| Crystal | Space group | Case | Functional | Result |
|---|---|---|---|---|
| tetragonal FeRh$_{2}$Al$_{3}$ | P4/mmm | (110) surface, 6.2 Å thick | PBEsol | mean distance to the nearest neighbour 2.479 Å; distance between the film's outermost nuclei 4.430 Å; shortest distance between two atoms 2.381 Å |
| tetragonal Hf$_{4}$FeSi | P4/mcc | (110) surface, 9.0 Å thick | r2SCAN | mean distance to the nearest neighbour 2.605 Å; distance between the film's outermost nuclei 8.393 Å; shortest distance between two atoms 2.373 Å |
| monoclinic PbSnO$_{3}$ | C2/m | (110) surface, 12.7 Å thick | r2SCAN | mean distance to the nearest neighbour 2.073 Å; distance between the film's outermost nuclei 12.58 Å; shortest distance between two atoms 1.913 Å |
| tetragonal LiCl | P4$_{2}$/mnm | (101) surface, 10.1 Å thick | HSE06 | mean distance to the nearest neighbour 2.287 Å; distance between the film's outermost nuclei 8.127 Å; shortest distance between two atoms 2.236 Å |
| orthorhombic CrRh$_{5}$ | Cmmm | (010) surface, 16.8 Å thick | r2SCAN | mean distance to the nearest neighbour 2.634 Å; distance between the film's outermost nuclei 15.00 Å; shortest distance between two atoms 2.590 Å |
| monoclinic ScSb$_{3}$Se$_{4}$Te$_{2}$ | Cm | sheet, 2-layer-thick film | r2SCAN+D3(BJ) | mean distance to the nearest neighbour 2.786 Å; height between the outermost atoms 16.78 Å; mean spacing of the layers 9.916 Å |
| Fe4PdNi7 | P-1 | (001) surface, 12.3 Å film | r2SCAN | mean distance to the nearest neighbour 2.438 Å; distance between the film's outermost nuclei 10.42 Å; shortest distance between two atoms 2.404 Å |
| SrLa$_{4}$Ag$_{5}$ | - | (110) film, thickness ~8 Å, Au replacing the outermost Ag atoms | PBEsol | mean distance to the nearest neighbour 3.113 Å; height between the outermost atoms 5.508 Å; distance from a replaced site to the nearest atom of the rest of the film 2.950 Å |